When monolayer H-WTe2 on a polar monolayer of CuInP2S6 (√3×√3 on 1×1 cells, rotated by 30°, the polar layer strained to fit, the polar layer's dipole away from H-WTe2, which lies on its side without the Cu) is calculated with r2SCAN+rVV10 (remark: not checked against measurements), the valence band offset (H-WTe2's edge minus the polar layer's) is 1.608 eV, the valence band edge of H-WTe2 relative to the vacuum below the polar layer is -4.447 eV, the conduction band offset (H-WTe2's edge minus the polar layer's) is 0.743 eV and the conduction band edge of H-WTe2 relative to the vacuum below the polar layer is -3.268 eV.
We ran rev-vdW-DF2 on a SnS2/CuGaP2Se6 heterostructure (monolayer on polar monolayer) (√3×√3 SnS2 on the Cu side of the 1×1 polar layer, rotated 30°, polar layer strained to match and polarized toward the interface) (remark: not checked against measurements) and found that its valence band offset (SnS2 VBM minus polar-layer VBM) is -1.103 eV, its E_V − E_vac for SnS2 (E_vac taken beneath the polar layer) is -6.985 eV, its CBM offset ΔE_CBM of SnS2 referenced to the polar layer is -0.277 eV and its conduction-band minimum (CBM) energy of SnS2, with the vacuum level below the polar layer set to zero is -5.432 eV.